DFT results

zinc-blende GaAs, Si_As-Si_As complex, charge -1, spin 1/2, about C2v symmetry, nucleus: As with 4 Ga at 2.45 to 2.46 Å, 4.01 Å from the atom with the most spin, mean of 2 alike
functional: HSE
remark: probably depends on the cell's size
quadrupole coupling constant e²qQ/h of ⁷⁵As: -23.8 MHz
asymmetry of the EFG tensor: 0.38
Voronoi spin population of the atom: 0.011 electrons
Np↑ − Np↓ in the atom's PAW sphere: 0.006 electrons
d-projected spin magnetization within the atom's PAW sphere: 0.001 electrons